First-principles data

## zinc-blende beryllium sulphide in F$\bar{4}$3m, cubic, +1% biaxial strain in the (111) plane
DD-r²SCANH results
theoretical lowest direct bandgap: 7.385 eV

## BrF$_{2}$IO$_{2}$Sn$_{4}$ in Cmm2, orthorhombic
r2SCAN results
orientationally averaged effective hole mass (harmonic average): 1.220 m0
maximum zone-centre vibrational frequency of the computational cell: 440.8 cm-1

## In$_{3}$Ni$_{3}$Rh$_{3}$ScY$_{2}$ in Imm2, orthorhombic
PBEsol results
average volume per atom: 16.6 Å³/atom

## BaNbO$_{6}$ScSr in Cm, monoclinic, +0.5% biaxial strain in the (001) plane
HSE06 results
theoretical bandgap energy: 4.35 eV